r²SCAN predicts that Ca3In2Ga2 (space group C2/m, no. 12) has a bulk modulus of 42 GPa.
r2SCAN+rVV10 predicts that AgV4Te8 (space group F-43m, no. 216) has a main component V_zz of the EFG tensor at Ag of 0.00 ×10²¹ V/m², a main component V_zz of the EFG tensor at V of 0.19 ×10²¹ V/m², a V quadrupolar asymmetry parameter η_Q of 0.00, an unsigned quadrupole coupling constant (QCC) of V of 0.234 MHz and a highest V NQR frequency of 0.050 MHz.
r²SCAN gives Ca6Pt2Au (space group Immm, no. 71) a formation enthalpy of -0.7 eV/atom.
HSE06 predicts that Fr3CaMn2F9 (space group P-3m1) has a max abs(m) in Mn atomic spheres of 4.32 μB.
r²SCAN gives Pd5PtIn6 (space group Cmmm, no. 65) a color coordinate L* of 72, an a* (CIELAB colour) of 2, a CIELAB b* (+ yellow, − blue) of 1 and a C* of 2.
r²SCAN predicts that BaCaMg2Ga2 (space group P-3m1, no. 164) has a main component V_zz of the EFG tensor at Ga of 6.78 ×10²¹ V/m², a Ga quadrupolar asymmetry parameter η_Q of 0.00, an unsigned quadrupole coupling constant (QCC) of Ga of 28.0 MHz and a highest Ga NQR frequency of 14.0 MHz.
r²SCAN predicts that Ta2FeIr9 (space group P4/mmm, no. 123) has a main component V_zz of the EFG tensor at Ta of -1.34 ×10²¹ V/m², a Ta quadrupolar asymmetry parameter η_Q of 0.00, an unsigned quadrupole coupling constant (QCC) of Ta of 102 MHz, a highest Ta NQR frequency of 21.9 MHz, a main component V_zz of the EFG tensor at Fe of 0.66 ×10²¹ V/m² and a Fe quadrupolar asymmetry parameter η_Q of 0.00.
r2SCAN+rVV10 gives C16H18ClNO (space group P-1) a main component V_zz of the EFG tensor at O of -18.4 ×10²¹ V/m², an O quadrupolar asymmetry parameter η_Q of 0.42, an unsigned quadrupole coupling constant (QCC) of O of 11.4 MHz, a highest O NQR frequency of 3.31 MHz, a main component V_zz of the EFG tensor at N of -7.95 ×10²¹ V/m² and a N quadrupolar asymmetry parameter η_Q of 0.11.